First-principles data

crystal; system; theory; remark; density of states within about 0.4 eV of the Fermi level [states/eV per atom]; spin polarisation near the Fermi level [%]; net spin moment of the cell [μB]
L21 SnNiRh2; substitutional iron impurity at the nickel site, 1-in-8 replacement; DFT (r2SCAN); doubtful: the cells may be in different spin or electronic states, so their differences needn't come from the stated change; 0.762; -61.47; 12.78